Relaxed structures from a DFT study of interstitial Zn at the Al core of the 90° Shockley partial in AlAs (F-43m)

They can include metastable forms and reference structures, such as a clean host or a free molecule. Learned potentials proposed many of the starting structures, and made any amorphous part.

The defect in the dipole's cell (Al288As288Zn, charge +2), relaxed in r2SCAN:
577
Lattice="19.6482 -19.728 0.0167 22.0094 19.728 -0.0284 0 0 16.0645" pbc="T T T"
As 10.991 -10.269 0.018
As 20.343 -6.987 0.004
As 27.23 -7.002 0.002
Al 22.662 -6.158 0.002
Al 29.54 -6.22 0.022
Al 8.608 -6.141 0.008
As 29.608 -3.753 0.017
As 8.512 -3.677 0.003
As 22.799 -3.695 -0.001
Al 18.229 -2.874 -0.002
As 3.4 -0.428 0.03
As 35.471 2.828 0.006
As 21.205 2.876 -0.006
Al 23.536 3.716 -0.008
Al 16.707 3.763 0.003
As 30.654 6.115 0.036
As 16.754 6.198 0.009
As 23.64 6.173 -0.002
Al 19.056 7.002 0.002
Al 25.97 6.987 0.003
Al 32.99 6.968 0.001
As 12.153 9.408 -0.006
As 19.066 9.45 0.006
As 26.001 9.45 -0.002
Al 14.456 10.209 0.028
Al 21.368 10.278 -0.005
Al 28.328 10.272 0.008
As 21.32 12.737 -0.011
As 28.297 12.74 -0.011
Al 16.719 13.475 -0.004
Al 23.626 13.559 -0.016
Al 30.639 3.632 0.097
As 14.429 12.654 0.074
Al 31.924 -3.024 0.229
Al 14.15 0.615 0.201
As 32.48 -0.615 0.742
Al 11.8 0.558 1.186
As 34.78 -0.623 1.747
Al 12.196 -6.082 1.949
As 12.265 -3.583 1.854
As 28.857 -0.477 1.941
Al 24.388 0.429 1.934
As 10.938 2.919 1.923
Al 6.44 3.788 1.946
As 16.97 -16.847 2.008
Al 19.279 -16.013 2.011
As 19.168 -13.557 2.012
As 26.047 -13.505 1.987
Al 14.477 -12.765 2.016
Al 21.475 -12.731 2.01
As 14.477 -10.282 2.01
As 21.449 -10.274 2.009
As 28.334 -10.275 1.997
Al 16.814 -9.454 2.014
Al 30.651 -9.526 2.01
Al 9.83 -9.411 2.03
Al 23.752 -9.442 2.009
As 30.644 -7.095 2.016
As 16.861 -6.982 2.018
As 23.79 -6.988 2.008
As 9.844 -6.913 2.014
Al 19.2 -6.164 2.014
Al 26.1 -6.185 2.006
As 5.019 -3.678 2.018
As 19.341 -3.7 2.017
As 26.201 -3.723 2
Al 35.151 -3.055 2.016
Al 21.683 -2.86 2.003
Al 28.507 -2.936 2.016
Al 7.341 -2.821 2.038
Al 14.724 -2.843 1.983
As 22.038 -0.41 1.986
Al 4.556 0.434 2.008
Al 17.604 0.411 2.031
Al 39.315 0.43 1.964
As 4.196 2.879 1.988
As 17.781 2.87 2.009
As 24.702 2.878 1.991
Al 34.197 3.584 2.017
Al 20.089 3.709 2.008
Al 27.068 3.681 2.001
Al 13.273 3.768 2.005
As 34.149 6.081 1.999
As 13.278 6.201 2.01
As 20.183 6.165 2.01
As 27.145 6.15 2.007
Al 8.697 7.02 1.952
Al 15.6 6.974 2.017
Al 22.494 7 2.008
Al 29.489 6.959 2.048
As 15.606 9.417 2.033
As 29.516 9.446 2.018
As 22.523 9.46 2.005
Al 17.905 10.244 2.014
Al 24.84 10.285 2.004
As 17.865 12.697 2.015
As 24.807 12.75 1.996
Al 20.155 13.541 1.999
Al 27.126 13.581 1.997
As 20.035 16 1.983
Al 22.319 16.845 1.977
As 21.987 19.301 1.978
Al 32.935 -6.313 2.123
As 6.931 -0.365 2.097
As 15.327 -0.441 2.058
As 31.768 2.781 2.152
As 32.892 -3.878 2.265
Al 31.086 0.41 2.476
Zn 9.997 0.892 3.112
As 11.938 -0.488 3.73
Al 11.181 -2.864 3.939
As 38.114 -0.428 3.914
Al 27.712 0.415 3.897
Al 35.736 0.414 3.883
As 20.431 -16.852 4.019
Al 22.721 -16.011 4.022
As 15.675 -13.568 4.019
As 22.619 -13.56 4.02
Al 18 -12.741 4.019
Al 24.909 -12.724 4.016
As 10.993 -10.279 4.031
As 17.98 -10.279 4.018
As 24.88 -10.28 4.016
Al 20.301 -9.455 4.018
Al 27.184 -9.491 4.01
Al 13.318 -9.412 4.011
As 27.186 -7.054 4.015
As 20.347 -6.995 4.016
As 13.343 -6.918 3.99
Al 29.502 -6.342 4.023
Al 22.662 -6.161 4.014
Al 15.705 -6.136 4.024
Al 8.682 -6.039 4.025
As 29.495 -3.923 4.007
As 36.284 -3.779 4.046
As 15.817 -3.664 4.035
As 22.794 -3.702 4.01
As 8.703 -3.505 4.02
Al 3.788 -2.874 4.017
Al 18.206 -2.858 4.023
Al 25.112 -2.879 4.005
As 3.444 -0.419 4.01
As 25.412 -0.423 3.976
Al 1.114 0.424 3.994
Al 14.225 0.427 4.036
Al 20.946 0.424 4.028
As 28.219 2.839 4.031
As 14.349 2.877 3.995
As 21.22 2.876 4.013
As 35.45 2.856 4.005
As 7.502 3.108 4.018
Al 16.663 3.701 4.014
Al 23.55 3.712 4.004
Al 37.791 3.699 3.982
Al 9.814 3.858 3.985
As 16.727 6.151 4.023
As 23.654 6.175 4.01
As 9.85 6.273 3.97
Al 12.163 7.024 4.015
Al 19.036 6.976 4.016
Al 25.983 7 4.012
Al 32.992 6.956 4.015
As 19.056 9.429 4.018
As 12.151 9.453 4.018
As 26.024 9.473 4.009
Al 14.468 10.206 4.048
Al 21.359 10.268 4.013
Al 28.354 10.312 4.018
As 21.316 12.728 4.006
As 28.357 12.804 4.002
Al 16.723 13.493 4.031
Al 23.621 13.556 4.001
As 23.497 16.015 3.988
Al 18.879 16.847 3.982
As 18.603 -0.416 4.085
Al 30.625 3.625 4.148
As 30.65 6.108 4.079
As 14.449 12.639 4.09
Al 7.808 0.702 4.164
Al 31.705 -3.049 4.268
As 31.194 -0.63 4.801
Al 10.621 0.587 5.585
As 28.884 -0.622 5.778
As 34.808 -0.485 5.923
Al 39.296 0.42 5.93
As 10.966 2.972 5.946
As 16.953 -16.854 6.02
Al 19.27 -16.023 6.027
As 19.16 -13.565 6.03
As 26.047 -13.483 6.049
Al 14.512 -12.727 6.027
Al 21.469 -12.739 6.032
As 14.493 -10.255 6.016
As 21.441 -10.282 6.029
As 28.337 -10.263 6.023
Al 23.745 -9.452 6.024
Al 30.65 -9.501 6.047
Al 9.83 -9.416 6.038
Al 16.827 -9.445 6.024
As 16.873 -6.982 6.019
As 23.775 -7.001 6.025
As 9.842 -6.918 6.034
Al 19.209 -6.165 6.024
Al 26.086 -6.214 6.026
Al 12.195 -6.093 6.024
As 26.162 -3.764 6.022
As 5.016 -3.692 6.017
As 19.351 -3.706 6.021
As 12.264 -3.596 6.029
Al 28.471 -3.042 6.004
Al 21.69 -2.866 6.021
Al 35.127 -2.949 6.035
Al 7.337 -2.837 6.019
As 22.054 -0.419 6.029
Al 4.502 0.433 6.035
Al 24.371 0.44 6.004
As 4.198 2.885 6.022
As 17.758 2.865 6.027
As 24.687 2.888 6.019
Al 13.286 3.745 6.008
Al 20.078 3.698 6.019
Al 27.039 3.704 6.017
Al 34.274 3.695 6.048
As 13.29 6.185 6.009
As 20.178 6.158 6.023
As 27.136 6.167 6.027
As 34.196 6.159 6.022
Al 8.702 7.029 6.002
Al 15.603 6.974 6.036
Al 22.492 6.992 6.017
As 22.522 9.454 6.019
As 29.511 9.461 6.033
Al 17.912 10.236 6.028
Al 24.84 10.278 6.017
As 17.878 12.685 6.027
As 24.805 12.743 6.007
Al 20.16 13.55 6.013
Al 27.125 13.57 6.007
As 20.039 16.013 5.993
Al 22.325 16.854 5.994
As 22.003 19.313 5.966
As 30.643 -7.066 6.053
Al 32.945 -6.303 6.11
Al 14.687 -2.812 6.061
As 6.823 -0.4 6.083
Al 17.415 0.418 6.078
Al 6.436 3.814 6.072
Al 29.477 6.98 6.063
As 15.61 9.417 6.053
As 32.911 -3.864 6.196
As 15.019 -0.361 6.193
As 31.944 2.831 6.171
Al 32.596 0.453 6.487
As 10.188 -0.447 7.743
Al 10.849 -2.848 7.945
Al 27.953 0.419 7.914
Al 35.961 0.396 7.883
As 20.425 -16.855 8.036
Al 22.715 -16.016 8.049
As 15.677 -13.559 8.039
As 22.625 -13.557 8.04
Al 18.002 -12.734 8.04
Al 24.904 -12.678 8.048
As 17.978 -10.271 8.037
As 24.892 -10.236 8.038
Al 13.326 -9.439 8.03
Al 20.3 -9.45 8.038
Al 27.205 -9.449 8.033
As 13.373 -6.964 8.011
As 20.344 -6.988 8.037
As 27.23 -6.999 8.037
Al 15.724 -6.159 8.03
Al 22.663 -6.159 8.036
Al 8.61 -6.145 8.046
As 29.608 -3.751 8.05
As 36.278 -3.801 8.022
As 8.519 -3.682 8.046
As 15.862 -3.699 8.028
As 22.8 -3.696 8.032
Al 3.815 -2.867 8.039
Al 18.226 -2.875 8.032
Al 25.124 -2.865 8.024
As 18.601 -0.432 8.03
As 25.572 -0.42 7.952
As 38.264 -0.438 7.968
Al 1.112 0.419 8.025
Al 20.92 0.425 8.015
As 35.472 2.829 8.038
As 7.614 2.91 8.019
As 21.206 2.876 8.03
As 28.248 2.859 8.004
As 14.411 3.013 8.03
Al 23.536 3.716 8.026
Al 37.795 3.707 8.014
Al 9.869 3.788 7.994
Al 16.701 3.762 8.036
As 9.855 6.221 7.99
As 16.759 6.2 8.042
As 23.64 6.173 8.031
Al 12.163 6.992 8.022
Al 19.059 7.005 8.034
Al 25.969 6.988 8.036
Al 32.989 6.968 8.033
As 12.156 9.425 8.025
As 19.07 9.454 8.038
As 26.001 9.452 8.03
Al 21.372 10.283 8.027
Al 28.328 10.273 8.041
As 21.327 12.743 8.022
As 28.298 12.742 8.023
Al 16.722 13.48 8.028
Al 23.634 13.566 8.017
As 23.516 16.027 8.002
Al 18.884 16.826 8.005
As 10.99 -10.27 8.052
Al 29.541 -6.218 8.056
As 3.468 -0.414 8.072
Al 7.915 0.454 8.09
Al 30.638 3.632 8.13
As 30.653 6.115 8.069
Al 14.461 10.217 8.063
As 14.432 12.661 8.106
Al 31.924 -3.023 8.262
Al 13.998 0.614 8.287
As 32.479 -0.615 8.774
Al 11.678 0.61 9.407
As 34.78 -0.622 9.778
As 12.269 -3.589 9.896
As 16.972 -16.846 10.04
Al 19.281 -16.014 10.045
As 19.169 -13.558 10.045
As 26.059 -13.516 10.029
Al 14.476 -12.765 10.049
Al 21.476 -12.732 10.046
As 14.476 -10.282 10.045
As 21.449 -10.275 10.043
As 28.337 -10.276 10.034
Al 16.813 -9.453 10.046
Al 30.652 -9.523 10.046
Al 23.752 -9.44 10.049
As 30.644 -7.092 10.049
As 23.79 -6.986 10.044
Al 19.199 -6.164 10.046
Al 26.1 -6.185 10.042
Al 12.195 -6.079 9.986
As 19.34 -3.701 10.05
As 26.202 -3.724 10.034
Al 35.151 -3.053 10.048
Al 21.681 -2.86 10.036
Al 28.508 -2.936 10.05
Al 14.715 -2.825 10.016
As 28.858 -0.477 9.974
As 22.039 -0.411 10.017
Al 24.389 0.429 9.965
Al 39.323 0.431 9.989
As 4.218 2.872 10.029
As 10.973 2.926 9.966
As 17.774 2.869 10.042
As 24.702 2.878 10.024
Al 34.196 3.584 10.049
Al 20.08 3.707 10.041
Al 27.068 3.681 10.033
Al 6.47 3.771 10.014
Al 13.239 3.804 10.013
As 34.148 6.081 10.032
As 13.299 6.233 10.043
As 20.183 6.164 10.042
As 27.144 6.15 10.039
Al 8.707 7.017 10.001
Al 15.611 6.99 10.05
Al 22.493 7 10.04
As 29.516 9.446 10.05
As 22.524 9.461 10.038
Al 17.912 10.252 10.047
Al 24.841 10.287 10.038
As 17.869 12.704 10.046
As 24.811 12.752 10.029
Al 20.159 13.545 10.031
Al 27.13 13.586 10.034
As 20.039 16.004 10.014
Al 22.325 16.847 10.009
As 21.999 19.303 9.996
Al 9.829 -9.409 10.064
As 16.86 -6.982 10.05
As 9.843 -6.913 10.052
As 5.03 -3.675 10.054
Al 7.352 -2.804 10.087
As 15.287 -0.428 10.091
Al 4.633 0.429 10.076
Al 17.564 0.411 10.063
Al 29.489 6.959 10.08
As 15.615 9.43 10.065
Al 32.935 -6.311 10.156
As 7.017 -0.349 10.199
As 31.767 2.781 10.184
As 32.893 -3.876 10.297
Al 31.086 0.409 10.509
As 11.809 -0.402 11.71
As 38.115 -0.428 11.937
Al 27.712 0.415 11.929
Al 35.736 0.414 11.912
As 20.432 -16.853 12.05
As 17.979 -10.279 12.05
Al 20.299 -9.454 12.05
Al 27.187 -9.497 12.046
Al 13.317 -9.41 12.044
As 20.346 -6.994 12.049
As 13.341 -6.916 12.025
Al 22.66 -6.159 12.048
As 29.495 -3.925 12.041
As 22.793 -3.701 12.042
Al 3.786 -2.879 12.049
Al 25.112 -2.878 12.037
Al 11.197 -2.775 11.958
As 3.436 -0.426 12.03
As 25.412 -0.423 12.007
Al 1.114 0.423 12.018
As 14.328 2.863 12.001
As 21.216 2.876 12.045
As 35.449 2.856 12.037
As 7.562 3.011 12.033
Al 16.632 3.69 12.04
Al 23.547 3.712 12.036
Al 37.789 3.698 12.013
Al 9.858 3.789 11.99
As 9.858 6.228 11.998
As 23.652 6.175 12.042
Al 12.155 7.018 12.043
Al 19.031 6.973 12.048
Al 25.982 6.999 12.044
Al 32.991 6.956 12.047
As 19.055 9.427 12.05
As 26.024 9.472 12.042
Al 21.357 10.266 12.045
Al 28.354 10.314 12.05
As 21.315 12.726 12.039
As 28.36 12.803 12.035
Al 23.619 13.553 12.034
As 23.494 16.012 12.019
Al 18.879 16.846 12.012
Al 22.726 -16.018 12.053
As 15.674 -13.568 12.051
As 22.623 -13.565 12.052
Al 17.999 -12.74 12.05
Al 24.917 -12.733 12.05
As 10.992 -10.279 12.064
As 24.882 -10.286 12.051
As 27.188 -7.059 12.05
Al 29.502 -6.344 12.058
Al 15.703 -6.133 12.055
Al 8.682 -6.021 12.061
As 36.284 -3.778 12.077
As 15.812 -3.664 12.063
As 8.714 -3.498 12.062
Al 18.199 -2.858 12.053
As 18.603 -0.417 12.101
Al 14.105 0.395 12.056
Al 20.943 0.423 12.055
As 28.219 2.839 12.063
As 16.726 6.145 12.054
As 30.649 6.108 12.111
As 12.15 9.45 12.052
Al 14.466 10.205 12.08
As 14.449 12.639 12.123
Al 16.723 13.494 12.063
Al 30.625 3.626 12.18
Al 31.705 -3.05 12.301
Al 8.034 0.612 12.289
As 31.194 -0.63 12.834
Al 10.362 0.598 13.39
As 28.884 -0.622 13.811
As 14.492 -10.255 14.049
As 5.001 -3.709 14.048
Al 28.471 -3.042 14.037
Al 7.31 -2.825 14.045
As 34.81 -0.487 13.954
Al 24.37 0.441 14.035
Al 39.288 0.418 13.957
As 4.201 2.875 14.049
As 10.979 2.922 13.974
Al 13.263 3.732 14.007
Al 20.071 3.697 14.049
Al 27.039 3.704 14.049
Al 6.462 3.764 14.05
As 13.292 6.175 14.036
Al 8.71 7 14.017
Al 22.489 6.988 14.05
Al 24.836 10.272 14.049
As 24.798 12.734 14.04
Al 20.157 13.547 14.044
Al 27.116 13.561 14.036
As 20.034 16.009 14.025
Al 22.32 16.851 14.024
As 21.989 19.309 13.986
As 16.949 -16.856 14.051
Al 19.265 -16.024 14.054
As 19.158 -13.565 14.06
As 26.056 -13.521 14.071
Al 14.511 -12.726 14.06
Al 21.468 -12.74 14.058
As 21.44 -10.282 14.059
As 28.339 -10.285 14.056
Al 23.744 -9.452 14.053
Al 30.648 -9.509 14.079
Al 9.83 -9.412 14.07
Al 16.826 -9.444 14.056
As 30.642 -7.073 14.087
As 16.872 -6.981 14.05
As 23.774 -7.001 14.057
As 9.842 -6.915 14.065
Al 32.944 -6.306 14.143
Al 19.208 -6.164 14.055
Al 26.085 -6.215 14.057
Al 12.19 -6.074 14.051
As 26.162 -3.764 14.054
As 19.349 -3.705 14.05
As 12.253 -3.579 14.051
Al 35.126 -2.951 14.067
Al 21.688 -2.864 14.052
Al 14.675 -2.819 14.09
As 6.734 -0.423 14.102
As 22.054 -0.418 14.056
Al 4.458 0.417 14.073
Al 17.425 0.417 14.091
As 17.749 2.865 14.054
As 24.687 2.888 14.05
Al 34.274 3.694 14.08
As 20.174 6.156 14.055
As 27.136 6.167 14.059
As 34.196 6.159 14.054
Al 15.598 6.971 14.061
Al 29.477 6.981 14.095
As 15.609 9.414 14.085
As 22.518 9.449 14.051
As 29.511 9.461 14.064
Al 17.909 10.234 14.059
As 17.875 12.682 14.059
As 32.91 -3.867 14.229
As 15.041 -0.373 14.177
As 31.945 2.831 14.204
Al 32.598 0.452 14.519
As 10.195 -0.424 15.711
Al 27.952 0.419 15.946
Al 35.961 0.394 15.916
Al 9.824 3.756 15.945
As 13.371 -6.958 16.036
Al 10.835 -2.817 15.962
As 25.57 -0.419 15.984
As 38.264 -0.44 16.001
Al 20.926 0.425 16.044
As 7.586 2.875 16.044
As 28.248 2.859 16.035
Al 37.794 3.706 16.045
As 9.853 6.191 16.027
Al 12.159 6.973 16.042
As 23.503 16.019 16.034
Al 18.881 16.824 16.038
As 20.417 -16.855 16.064
Al 22.707 -16.014 16.061
As 15.677 -13.56 16.071
As 22.621 -13.556 16.066
Al 18.001 -12.734 16.071
Al 24.904 -12.687 16.055
As 17.977 -10.271 16.069
As 24.892 -10.243 16.063
Al 27.204 -9.454 16.057
Al 13.325 -9.436 16.061
Al 20.299 -9.449 16.068
Al 15.724 -6.16 16.062
As 36.276 -3.805 16.055
As 15.863 -3.7 16.055
Al 3.8 -2.874 16.061
Al 25.123 -2.864 16.055
As 18.608 -0.432 16.052
Al 1.068 0.417 16.057
Al 7.892 0.411 16.056
As 14.404 3.023 16.052
